First-principles data

When Ti(OiPr)4 adsorbed on TiN(111), with a full layer of O in the places of the next N (non-dissociative adsorption, θ = 0.68 nm⁻²) is calculated with vdW-DF2 (remark: not checked against measurements; an idealized termination; a bond of the surface opens), the adsorption energy (negative if bound) is -2.42 eV.

When interstitial carbon atom at a 90° Shockley partial dislocation in elemental silicon in Fd-3m, #227 (Burgers vector 1/6⟨112⟩, line along ⟨110⟩, glide plane (111), core structure: glide set, with the single-period reconstruction, one defect per 15.4 Å of line) is calculated with DFT-r2SCAN (remark: not checked against measurements), the transition level above the bulk valence band (0/-1, at the core) is 0.47 eV, the transition level above the bulk valence band (+1/0, in the bulk) is 0.12 eV and the transition level above the bulk valence band (0/-1, in the bulk) is 0.69 eV.

We ran DFT-HSE06 on the O-site Cl dopant in low-density a-InGaZnO<sub>4</sub> (4.75 g/cc) (O site, original bond lengths Ga–O 1.88 Å, In–O 2.10 and 2.22 Å, Zn–O 2.48 Å, E<sub>F</sub> at the CBM, referenced to ½Cl<sub>2</sub> and ½O<sub>2</sub>) (remark: a learned potential made the glass; not checked against measurements; one site in one model; may include the glass's own relaxation) and found that its formation energy (charge +1) is 1.92 eV.

We ran RPBE at r2SCAN's lattice on a hydrogen interstitial defect (H<sub>i</sub>) in cubic gallium(III) arsenide (q = -1, C3v) and found that its bond length H-Ga (at the defect, 64-site cell, one k-point) is 1.671 Å.